Simulation summary

r2SCAN+rVV10 gives a Cl atom (in Cl3HfOZn; bonded to Hf; one of 3 alike) of the adsorbed product of the step Zn-O-H* + HfCl4 → Zn-O-HfCl3* + HCl (earlier: ZnMe2 binds at O-H and loses Me as CH4, then H2O replaces the grafted group's Me with OH, releasing CH4) on α-cristobalite SiO2(101) with 4.9 single silanols per nm² (coverage 0.61 per nm²) (remark: the product may have lower forms) a r(Cl-Hf) of 2.34 angstrom and a height above the topmost non-hydrogen atom of the adsorbate-free surface of 1.8 angstrom.